Computed values

Na2Li3CuO4 (space group C2/m) by r2SCAN meta-GGA -> effective mass of holes in a direction inclined at 5° to [101] 1.3 m₀, effective hole mass parallel to b 3.2 m₀, effective mass of holes in a direction inclined at 9° to [10−1] 24 m₀
YMnF7 (space group P21/c) by r2SCAN+U -> hole effective mass at 16° from the normal to the ab plane 29 m₀
CoRhF6 (space group P-1) by r2SCAN+U -> effective mass of holes in a direction inclined at 13° to [11−1] 4.9 m₀, [1−1−1] hole mass 9.2 m₀, effective mass of holes in a direction inclined at 8° to [1−11] 16 m₀
MnCr2VO6 (space group P1) by r2SCAN+U -> hole effective mass at 10° from the c axis 1.5 m₀, effective mass of holes in a direction inclined at 14° to [1−10] 3.8 m₀, effective mass of holes in a direction inclined at 20° to [11−1] 9.4 m₀
CdGaBO4 (space group I-4) by r2SCAN meta-GGA -> in-plane (ab) hole effective mass 2.8 m₀, effective mass of holes in the c direction 2.6 m₀
Yb3B5O12 (space group Pmna) by r2SCAN meta-GGA -> effective hole mass parallel to b 7.6 m₀
MgPu2Cl6 (space group C2/m) by r2SCAN+rVV10 -> effective hole mass parallel to b 3.9 m₀
RbSrBeBr5 (space group C2/c) by r2SCAN+rVV10 -> hole effective mass at 15° from the normal to the bc plane 2.3 m₀, hole effective mass at 15° from the c axis 7.1 m₀, effective hole mass parallel to b 12 m₀
Co6OF11 (space group Cm) by r2SCAN+U -> effective mass of holes at 3° to the a-axis 20 m₀, effective hole mass parallel to b 38 m₀, hole effective mass at 3° from the normal to the ab plane 50 m₀
Na3Sr3SbAs2 (space group P-62m) by r2SCAN+rVV10 -> in-plane (ab) hole effective mass 2.2 m₀, effective mass of holes in the c direction 0.24 m₀
Y6ZnGe2S14 (space group P3) by r2SCAN meta-GGA -> in-plane (ab) hole effective mass 2.3 m₀, effective mass of holes in the c direction 6.8 m₀
Cs3HoEr2Te6 (space group C2/m) by r2SCAN+rVV10 -> effective hole mass parallel to b 0.37 m₀, mh* (∥ a) 0.37 m₀, out-of-plane hole effective mass (⊥ ab) 2.8 m₀
MnFe3Te4 (space group Cm) by r2SCAN meta-GGA -> effective hole mass parallel to b 0.94 m₀, out-of-plane hole effective mass (⊥ ab) 2.7 m₀, mh* (∥ a) 18 m₀
TlSnBrF2 (space group P21/m) by r2SCAN+rVV10 -> effective mass of holes at 16° to the a-axis 0.92 m₀, hole effective mass at 16° from the normal to the ab plane 1.7 m₀, effective hole mass parallel to b 1.8 m₀
Tl8PaSe6 (space group R-3) by r2SCAN+rVV10 -> effective mass of holes in the c direction 39 m₀
Tl3Pb2USe6 (space group C2/m) by r2SCAN+rVV10 -> hole effective mass at 9° from the normal to the bc plane 1.6 m₀, effective hole mass parallel to b 2.2 m₀, hole effective mass at 9° from the c axis 2.6 m₀